First-principles data

stannite-type Cu$_2$CdSnSe$_4$
functional: HSE
calculated electronic gap between occupied and empty levels: 0.681 eV

CuSiO3 [Pmma]
functional: HSE06+D3(BJ)
remark: not the ground state
calculated electronic gap between occupied and empty levels: 3.800 eV
largest local spin magnetic moment μ$_{spin}$: 0.751 Bohr magnetons

Mg$_2$Cd$_3$S$_3$Te$_2$ [Cm, #8]
functional: GGA-PBEsol
calculated electronic gap between occupied and empty levels: 0.150 eV

InGa$_4$Al$_3$Sb$_8$ [R3m, #160], cadmium dopant on a gallium site (site 4 of 4), 1/16 substitution
functional: r2SCAN+rVV10
calculated electronic gap between occupied and empty levels: 0.000 eV

In$_4$PAs$_3$ [P222$_1$, #17]
functional: DFT-LDA
calculated electronic gap between occupied and empty levels: 0.000 eV

Cs2AgAuCl6 [I4/mmm], Te substituting for Cl (next to 1 Ag), 1 in 24
functional: r²SCAN
calculated electronic gap between occupied and empty levels: 0.000 eV

Sr$_3$Mg$_2$Cu$_2$As$_4$ [P$\bar{3}$m1, #164], indium dopant on a magnesium site, 1/8 substitution
functional: vdW-DF3-opt2
calculated electronic gap between occupied and empty levels: 0.000 eV

Pb3SnSe4 [Pmn21], neutral Pb-on-Se antisite (site 3 of 3), 32-atom cell
functional: HSE
calculated electronic gap between occupied and empty levels: 0.000 eV

Ba$_6$S$_5$Te [C2/m, #12], antimony dopant on a tellurium site, 1/4 substitution
functional: SOGGA11-X
calculated electronic gap between occupied and empty levels: 2.581 eV
total spin magnetic moment of the cell: 1 Bohr magnetons

Cs6OTe2 [P-3], Sb substituting for Te, 1 in 6
functional: HSE
calculated electronic gap between occupied and empty levels: 1.011 eV
largest local spin magnetic moment μ$_{spin}$: 0.454 Bohr magnetons

In$_3$NP$_2$ [Cm, #8]
functional: HSE
calculated electronic gap between occupied and empty levels: 0.049 eV

PbSn$_5$Te$_6$ [C2/m, #12], iodine dopant on a tellurium site (site 1 of 2), 1/18 substitution
functional: HSE
calculated electronic gap between occupied and empty levels: 0.000 eV

CsGaSe$_2$ [C2, #5], phosphorus dopant on a selenium site (6-fold site), 1/16 substitution
functional: DD-r2SCANH
calculated electronic gap between occupied and empty levels: 2.757 eV
total spin magnetic moment of the cell: 1 Bohr magnetons
largest local spin magnetic moment μ$_{spin}$: 0.358 Bohr magnetons

Ni2GeO4 [Fd-3m], Se substituting for Ni, 25% Se
functional: GGA-PBEsol
calculated electronic gap between occupied and empty levels: 0.000 eV

SnPtSe4 [P-3m1]
functional: HSE06+D3(BJ)
calculated electronic gap between occupied and empty levels: 0.000 eV

SrAuAs [P6$_3$/mmc, #194]
functional: HISS
calculated electronic gap between occupied and empty levels: 0.035 eV

PdPt$_3$S$_4$ [P4$_2$/m, #84], neutral sulfur vacancy defect, 32-site supercell
functional: GGA-PBEsol
calculated electronic gap between occupied and empty levels: 0.119 eV

monoclinic GdNbO$_4$, platinum dopant on a niobium site, 1/4 substitution
functional: HISS
calculated electronic gap between occupied and empty levels: 2.093 eV
total spin magnetic moment of the cell: 29 Bohr magnetons
largest local spin magnetic moment μ$_{spin}$: 6.940 Bohr magnetons

CdZnO$_2$ [Pna2$_1$, #33], gallium dopant on a cadmium site, 1/8 substitution
functional: DFT-LDA
calculated electronic gap between occupied and empty levels: 0.000 eV

GaPb$_7$S$_4$Te$_4$ [P1, #1], distant pair
functional: AM05
calculated electronic gap between occupied and empty levels: 0.000 eV

GaAlPSb [Pm, #6]
functional: WC
calculated electronic gap between occupied and empty levels: 0.016 eV

reidite (ZrSiO$_4$) [I4$_1$/a, #88], carbon dopant on an oxygen site, 1/16 substitution
functional: GGA-PBEsol
calculated electronic gap between occupied and empty levels: 0.556 eV

BiSb$_2$Te$_3$ [P$\bar{3}$m1, #164], selenium dopant on a tellurium site (next to 3 Sb), 1/24 substitution
functional: HSE06+D3(BJ)
calculated electronic gap between occupied and empty levels: 0.085 eV

In$_2$PAs [Pca2$_1$, #29], neutral indium vacancy defect (next to 3 As and 1 P), 32-site supercell
functional: HSE
calculated electronic gap between occupied and empty levels: 0.000 eV